Simulation summary

Formula; Symmetry; Case; Functional; Remark; Result; measured
HfZrO4; Pc; Si on Hf's site next to a vacancy of O, polar orthorhombic phase, Hf and Zr in alternate (001) planes, charge -2, on the O site with 2 Hf at 2.04 to 2.13 Å and 1 Zr at 2.17 Å; r²SCAN; "such values missed their lab check, which had only other elements; the frozen core may make Hf's shifts 10 to 20% too large"; "Hf 4f binding energy shift relative to defect-free bulk in the initial-state approximation (single atom 2.8 Å from the defect centre) -0.33 eV; Hf 4f binding energy shift relative to defect-free bulk in the initial-state approximation (single atom 4.0 Å from the defect centre) -0.54 eV; Hf 4f binding energy shift relative to defect-free bulk in the initial-state approximation (single atom 4.4 Å from the defect centre) -0.49 eV"; -
low-density a-InGaZnO4 model with ρ = 5.24 g·cm⁻³; -; O atom (bonded to 2 Ga and 1 Zn at 1.83 to 2.03 Å), quenched sample no. 4, free of defects; r²SCAN with semicore states; "such values missed their lab check; a learned potential made the glass; the sign means little, as η is near 1"; electric quadrupole coupling constant C_Q of the O-17 nucleus -4.07 MHz; -
reaction Ir(chd)* + O* → Ir(cyclo[CH2CHCHCHCHCH])* + OH* on Ir(211); -; chd: 1,3-cyclohexadiene; harmonic transition-state theory on rev-vdW-DF2; this method missed its lab check on barriers; "log10(kf/s⁻¹) at 200 °C, per site at unit coverages -0.9; log10(kf/s⁻¹) at 300 °C, per site at unit coverages 1.7; log10(kf/s⁻¹) at 400 °C, per site at unit coverages 3.5; log10 of the backward rate constant in site⁻¹ s⁻¹ at 300 °C and unit coverages -0.9"; -
a single Pt adatom at a B step (with a triangular microfacet) of Cu(111); -; -; transition-state theory on RPBE with r²SCAN+rVV10's prefactor; "the same calculation in r2SCAN+rVV10 missed its lab check on barriers; the adatom is metastable, as it's lower once it enters or rearranges the surface; only a scale, as the barrier is under 3 kT"; "terrace diffusion hop rate per path at 25 °C 3.2e+11 s⁻¹; terrace diffusion hop rate per path at 100 °C 4.2e+11 s⁻¹; terrace diffusion hop rate per path at 250 °C 5.8e+11 s⁻¹; terrace diffusion hop rate per path at 400 °C 6.9e+11 s⁻¹"; -
gas-phase reaction Ir(OAc)3 → Ir(OAc)2 + OAc; -; -; PBE0-D3(BJ); not checked against measurements; "bond dissociation enthalpy at 298 K 309.5 kJ/mol; reaction entropy at a temperature of 298 K and a pressure of 1 bar 201 J/(mol K)"; -
diamond cubic Si; -; Pd_Si defect, most stable configuration of each charge state; DD-r²SCAN; the spin is unsure; "(0/-) defect level above the top of the valence band 0.86 eV; linear pressure coefficient of ε(0/-1) − E_VBM 0 meV/GPa; shift per unit pressure of the (0/-1) trap depth measured from the conduction band edge, EC − ET -17 meV/GPa"; Si (Fd-3m): defect level above the valence band = 0.34 eV (for Pd, acceptor, deep level)
Ni(CH2CHCH2)(ads) + H(ads) → Ni(ads) + CH3CHCH2(ads) on Si-terminated NiSi2(111); -; -; harmonic transition-state theory on rev-vdW-DF2; "this method missed its lab check on barriers; the saddle is only one stage's, and another may be higher; DFT didn't follow the whole path"; "log10(kf/s⁻¹) at 200 °C, per site at unit coverages -8.1; log10(kf/s⁻¹) at 300 °C, per site at unit coverages -4.4; log10(kf/s⁻¹) at 400 °C, per site at unit coverages -1.7; log10 of the backward rate constant in site⁻¹ s⁻¹ at 300 °C and unit coverages -2.3"; -
monoclinic HfO2; P2_1/c; Ti_i defect, charge -1, spin 1/2, about C1 symmetry, nucleus: Hf with 7 O at 2.03 to 2.25 Å, 5.15 Å from the atom with the most spin; HSE; "hardly checked against measurements for such a metal; the orbital term is left out, and may be large; the isotropic part lacks core polarization"; "principal component of A(¹⁷⁷Hf) with the smallest absolute value 14.0 MHz; hafnium-177 hyperfine interaction tensor eigenvalue with the middle absolute value 14.3 MHz; largest-magnitude principal value of the ¹⁷⁷Hf hyperfine tensor 15.4 MHz"; -